DFT results

r²SCAN predicts that the Σ13 (320)[001] STGB of CsCl-type RuAl (remark: not checked against measurements; may depend on the cell's size) has a work of separation of 3.46 J/m2.
DD-PBE0 gives one added water molecule (whole or as two hydroxyls) in amorphous InGaZnO4 of low density (5.53 g/cm³) (at a site beside a void where it rests at charge 0 as two hydroxyls, with O bonded to In at 2.11 Å, In at 2.16 Å, and O bonded to Ga at 1.89 Å, Zn at 2.02 Å, Fermi level at the conduction band minimum, against water vapour) (remark: a learned potential made the glass; not checked against measurements, and a related check on crystals missed; without dispersion; one site in one model) an energy required to form the defect in charge state 0 of -1.39 eV.
r2SCAN on r2SCAN+rVV10 geometries gives an O atom (bonded to H and O; accepting an H bond from O, donating an H bond to O) of intact adsorbed H2O2 on amorphous HfO2 with 6.7 OH per nm² (coverage 0.84 per nm²) (remark: one small patch, and a learned potential made the glass) a ground-state QTAIM charge of O of -0.69 e.
HSE06 gives interstitial Mn in diamond-cubic Ge (Fd-3m) (net spin 5 μB at charge +2 and 4 μB at charge +1) a configuration coordinate displacement ΔQ for the +2/+1 transition of 1.71 amu^½ Å and a peak atomic displacement for the +2/+1 charge-state pair of 0.08 Å.
transition-state theory on r2SCAN+rVV10 with PBEsol's prefactor gives an isolated Ru adatom at the B step of Ru(0001) (triangular microfacet) whose edge row has W in every third site (remark: this method missed its lab check on barriers; the program warned about an electronic state; the slab's magnetism may be an artefact; the added element's arrangement is assumed) a k$_{edge}$ per path for hopping along the step foot (T = 25 °C) of 16 s⁻¹, a k$_{edge}$ per path for hopping along the step foot (T = 100 °C) of 2700 s⁻¹, a k$_{edge}$ per path for hopping along the step foot (T = 250 °C) of 910000 s⁻¹ and a k$_{edge}$ per path for hopping along the step foot (T = 400 °C) of 2.3e+07 s⁻¹.
r2SCAN on HSE06 geometries predicts that the Si$_{\mathrm{C}}$-H$_{\mathrm{i}}$ associate in 4H-silicon carbide (4H polytype, charge 0, spin 1/2, on the hexagonal site of C, about Cs symmetry, nucleus: Si with 4 C at 1.87 to 1.89 Å, 6.48 Å from the atom with the most spin) (remark: this charge is never the stable one; the isotropic part lacks core polarization) has a ²⁹Si isotropic hyperfine coupling constant of -20.7 MHz and a ²⁹Si anisotropic hyperfine parameter b (with A∥ = a + 2b) of -1.63 MHz.
rev-vdW-DF2 gives the reaction Hacac* → acac* + H* on Al-terminated θ-CuAl2(001) (Hacac: acetylacetone (enol), acac: acetylacetonate) (remark: this method missed its lab check) an energy barrier for the surface reaction from the adsorbed initial state of 0.26 eV and a transition-state level on the energy profile, with the gas-phase reactant as zero of -1.74 eV.
B3LYP-D4/C-PCM predicts that the Ga-O hydrolysis step in acidic wet etching of Ga$_2$O$_3$ (modeled by the GaF$_2$(H$_2$O)-OGa(OH)$_2$(H$_2$O) cluster) with aqueous H$_3$O⁺ (3 further explicit waters, etchant at 1 mol/L, hydrolysis) (remark: this method missed its lab check; the metal has fewer neighbors than in many solids, so may react far more easily than its film; the metal may hold too few waters; ωB97M-V's barriers on metals are below measured ones; forms with a further bridge, which can be much lower, were left out) has a G(top) − G(bottom) at 25 °C for the two points that set the ωB97M-V barrier of 33.1 kJ mol⁻¹.
transition-state theory on RPBE with PBEsol's prefactor gives a single Co adatom on one layer of pseudomorphic Co on Cu(100) (remark: not checked against measurements; the added element's arrangement is assumed; the prefactor is assumed, and may be tenfold off) an adatom-surface atom exchange rate per path at 25 °C of 17000 s⁻¹, an adatom-surface atom exchange rate per path at 100 °C of 790000 s⁻¹, an adatom-surface atom exchange rate per path at 250 °C of 6.2e+07 s⁻¹ and an adatom-surface atom exchange rate per path at 400 °C of 7e+08 s⁻¹.
r2SCAN+rVV10 gives polar orthorhombic (Pca21) ZrO2 with In on 3.12% of the cation sites and Ta on 3.12% of the cation sites (stress-free, one quasi-random Zr30InTaO64 cell, uniform polarization reversal with the polar and spacer layers swapping roles) (remark: not checked against measurements; the band's highest image may be no saddle; another path to the same state is lower) a transition-state energy for polarization switching, relative to the initial polar state of 95.8 meV per formula unit.
scalar-relativistic CCSD(T) predicts that a neutral V atom interacting with a neutral Se atom in vacuum (lowest electronic state found, relative to the separate atoms) (remark: not checked against measurements; less sure, as one determinant describes the pair poorly) has an interaction energy ΔE$_{int}$ at 1.2 Å of 44.62 eV.
PBEsol ΔSCF on r2SCAN+rVV10 geometries predicts that a Cl atom (bonded to 3 Mo of the surface; one of 2 alike) of reacted AlCl3 (split into AlCl (on Mo) and 2 × Cl (on Mo)) on bare Mo(110) slab (coverage 0.89 per nm²) (remark: its lab check passed, but had no case like this; other products may be lower) has a Cl 2p3/2 binding energy (referenced to the Fermi level, calibrated to one measured line) of 199.51 eV.
GGA-PBEsol predicts that rhodium cluster (n = 6) on a bare TiN(111) substrate with an titanium-terminated surface (lowest heaped or upright form) (remark: the slab's magnetism may be an artefact) has a minimum intra-cluster Rh-Rh bond length of 2.52 Å, a shortest adsorbate–Ti(surface) distance of 2.35 Å, a cluster net charge from Bader analysis of -4.34 e, a μ$_{spin}$(cluster), Hirshfeld of 0.0 Bohr magnetons and an E$_{adh}$, frozen free-cluster reference (positive = bound) of 23.26 eV.
RPBE//rev-vdW-DF2 predicts that SiCH₂CHCH₂_ad → CH₂CHCH₂_ad + Si_ad on Si-terminated NiSi₂ (111) has an energy barrier for the surface reaction from the adsorbed initial state of 0.70 eV.
r2SCAN+rVV10 gives the reaction O-H* + MoO2Cl2 → O-MoO2Cl* + HCl at a full inhibitor layer of aniline (bound by aniline + OH* → C6H6N* + H2O; 3.4 per nm²), less one molecule per cell, on a-SiO$_2$ slab with 4.1 surface OH per nm² (1.45 nm² cell) (remark: one patch of a glass that a learned potential made; the slab has a lower form) an interatomic distance between the reacting hydrogen and chlorine atoms at the transition state of 1.71 Å, an interatomic distance between the reacting molybdenum and oxygen atoms at the transition state of 2.04 Å, a transition-state O···H separation, minimum of 3 reacting pairs of 0.99 Å, a longest of 3 reacting O–H distances in the TS geometry of 1.87 Å and an interatomic distance between the reacting molybdenum and chlorine atoms at the transition state of 2.53 Å.
GGA-PBEsol predicts that the band of the rock of SiH3 bonded to Ge (2 modes per cell) at the reacting site after the step SiH4(g) → SiH3* + H* (at the two atoms of one dimer (bare Ge and bare Ge)) on Si(001)-2×1 with adsorbed H on all spectator sites (2.4 nm² cell) (remark: not checked against measurements; the product may have lower forms; rough, from few k-points) has an infrared intensity per cell, sum of the two in-plane polarizations of 23 km/mol.
B2GP-PLYP-D3(BJ)//ωB97X-D3(BJ) gives the gas-phase dissociative electron attachment e⁻ + Al(NEtMe2) → Al⁻ + NEtMe2 (remark: not checked against measurements) a thermochemical reaction threshold ΔE(0 K) of 0.36 eV.
r2SCAN-D4//ωB97X-D3(BJ) predicts that the gas-phase dissociation HfCl(OMe) → Hf(OMe) + Cl (remark: not checked against measurements; the spin-orbit correction may lower a closed shell slightly too much) has a bond cleavage energy at 0 K of 5.27 eV.
r²SCAN gives GaN:Zn (P6_3mc, N_Zn = 9.2×10²⁰ cm⁻³, substitutional on 2.08% of the Ga sublattice) (periodic array of neutral dopants, at the undoped r2SCAN lattice, no spin-orbit coupling) (remark: the same calculation in HSE06 missed its lab check) an absorption-edge blueshift of 0.147 eV, an optical m* for p-type carriers of 1.63 m0 and a bare plasma frequency ω$_p$ of 0.880 eV.
r2SCAN+rVV10//PBE0-D3(BJ) gives the gas-phase reaction CH3CHCH2 → CH2CHCH2 + H an enthalpy of reaction at 298 K of 338.1 kJ mol⁻¹.
r2SCAN+rVV10 gives wurtzite AlN with Li on 4.17% of the cation sites and Ta on 4.17% of the cation sites (stress-free, one quasi-random Al44Li2Ta2N48 cell) a V/N$_{cation}$ of 21.08 Å^3, a ratio of the c to the a lattice parameter of 1.590 and an average internal parameter u of 0.3836.
r2SCAN + dilute-defect thermodynamics predicts that titanium monosilicide (TiSi) (Pnma, #62) (0.2 at.% excess Ti) (remark: this method missed its lab check on diffusion in compounds; a lower path may exist) has an effective activation energy for diffusion along a via the Si antisite-vacancy pair at 300 °C (formation + migration) of 13.92 eV.
HSE06 on r2SCAN geometries gives interstitial H (charge 0; as H on metal; nearest metals Ga at 1.8 Å, Ga at 1.9 Å, Ga at 2.4 Å, Ga at 2.9 Å and Ga at 3.0 Å) in amorphous Ga2O3 (remark: not checked against measurements; a learned potential made the glass; the structure isn't a minimum in HSE06; this form is never the stable one in HSE06) a square root of the second central moment of the full EPR spectrum due to In, Ga and H hyperfine interactions of 16.3 mT, a standard deviation of the full EPR spectrum due to In, Ga and H hyperfine splittings excluding the largest-contributing nucleus of 6.4 mT and a spin participation ratio (as a fraction of a cell of about 180 atoms) of 0.028.
binary-encounter-Bethe (BEB) theory on Hartree-Fock orbitals with an ωB97M-V threshold predicts that gaseous Si(SiH3)F2 (name: difluoro(silyl)silicon) (remark: not checked against measurements) has an electron-impact total ionization cross section (TICS) at 10 eV of 0.211 Å², an electron-impact total ionization cross section (TICS) at 12 eV of 0.456 Å², an electron-impact total ionization cross section (TICS) at 15 eV of 1.12 Å², an electron-impact total ionization cross section (TICS) at 20 eV of 2.73 Å², an electron-impact total ionization cross section (TICS) at 30 eV of 5.58 Å² and an electron-impact total ionization cross section (TICS) at 50 eV of 7.87 Å².